Calculated properties

r2SCAN ΔSCF on r2SCAN+rVV10 geometries run on clean Ir(111), Cl atom (bonded to Nb) of intact adsorbed NbCl5, coverage 0.98 per nm² (remark: not checked against measurements) finished: initial-state part of the Cl 2p3/2 shift (relative to Cl bonded to Nb in gaseous NbCl5, a mean over 5 such atoms, after adding the adsorbate-free surface's work function) = -0.66 eV
r2SCAN ΔSCF on r2SCAN+rVV10 geometries run on hydroxylated hexagonal La2O3(0001), with 10.0 OH per nm², Cl atom (in ClF, which has no bond to the surface; bonded to F; accepting an H bond from O) of reacted ClF3 (split into ClF2 (on La) and F (on La)), coverage 0.83 per nm² (remark: not checked against measurements; one of several forms of this termination; the surface is metastable, as it has a lower form; other products may be lower) finished: Cl 2p3/2 binding-energy shift excluding final-state relaxation, relative to Cl coordinated to 3 F in gaseous ClF3 = -6.27 eV